First-principles data

When the etch step (*Ge)2SiCl2 + HCl(g) → (*Ge)SiCl3 + *GeH (HCl breaking the Si-Ge back bond; once the site has reacted with 1 Cl2; Ge in place of two of the site's Si neighbours) on Si(100) 2×1 with both atoms of every dimer bearing one Cl (A = 1.18 nm² per surface cell) is calculated with RPBE//r2SCAN+rVV10 (remark: not checked against measurements; includes the strain of a crowded layer), the initial-state adsorption energy E_ads (negative values indicate binding) is 0.09 eV, the energy of the product relative to the separated reactants is 0.67 eV and the best-site reaction energy, ΔEr, with the separated reactants as the zero of energy is -0.24 eV.